Computed values

KLiTa2O6 (Fm-3m) / GGA-PBEsol / orientationally averaged electronic relative permittivity εr,∞ 5.412 / n∞ (orientational average) 2.326 / Δn (ne − no) 0.000
MgSiPSb (Cc) / r2SCAN meta-GGA (remark: doubtful) / orientationally averaged electronic relative permittivity εr,∞ 9.791 / n∞ (orientational average) 3.129
Cs1 La1 Te2 (R3m) / r2SCAN meta-GGA / orientationally averaged electronic relative permittivity εr,∞ 5.394 / n∞ (orientational average) 2.322 / Δn (ne − no) -0.250
Au1 Na4 P2 Rb1 (R-3m) / GGA-PBEsol (remark: doubtful) / orientationally averaged electronic relative permittivity εr,∞ 6.336 / n∞ (orientational average) 2.517
NaCaAlH6 (F-43m) / EV93 / orientationally averaged electronic relative permittivity εr,∞ 3.681 / n∞ (orientational average) 1.919 / Δn (ne − no) 0.000
BaCaBiTaO6 (R3) / SOGGA11 / orientationally averaged electronic relative permittivity εr,∞ 5.142 / n∞ (orientational average) 2.268 / Δn (ne − no) -0.064
Al1 Ga2 In2 P5 (Imm2) / GGA-PBEsol / orientationally averaged electronic relative permittivity εr,∞ 10.37 / n∞ (orientational average) 3.220
Au1 K3 S2 (R-3c) / SOGGA11 / orientationally averaged electronic relative permittivity εr,∞ 3.280 / n∞ (orientational average) 1.811 / Δn (ne − no) 0.275
scheelite-type CaMoO4 (I41/a) / DFT-LDA / orientationally averaged electronic relative permittivity εr,∞ 4.037 / n∞ (orientational average) 2.009 / Δn (ne − no) 0.007 [expt.: refractive index 1.97 (powellite, at 589 nm, single listed index), size of the birefringence 0.011 (powellite, at 589 nm)]
Cd4 S5 Zn1 (I-4m2) / GGA-PBEsol (remark: doubtful) / orientationally averaged electronic relative permittivity εr,∞ 6.357 / n∞ (orientational average) 2.521
Au3NbTe4 (P-43m), -1% biaxial strain in the (110) plane / GGA-PBEsol (remark: doubtful) / orientationally averaged electronic relative permittivity εr,∞ 11.55 / n∞ (orientational average) 3.398
C2 N4 Si1 (Pn-3m), at 3 gigapascals / DFT-LDA / orientationally averaged electronic relative permittivity εr,∞ 2.623 / n∞ (orientational average) 1.619 / Δn (ne − no) 0.000
BaCa2Br6 (P-31m) / r2SCAN+D4 / orientationally averaged electronic relative permittivity εr,∞ 2.887 / n∞ (orientational average) 1.699 / Δn (ne − no) -0.018
Al1 In2 Lu1 Se6 (R3) / GGA-PBEsol (remark: doubtful) / orientationally averaged electronic relative permittivity εr,∞ 10.92 / n∞ (orientational average) 3.304
Br1 Cl5 K1 Na1 Te1 (P1) / GGA-PBEsol / orientationally averaged electronic relative permittivity εr,∞ 3.093 / n∞ (orientational average) 1.759
Al1 Ga1 In2 S4 (C2) / r2SCAN meta-GGA (remark: doubtful) / orientationally averaged electronic relative permittivity εr,∞ 8.137 / n∞ (orientational average) 2.853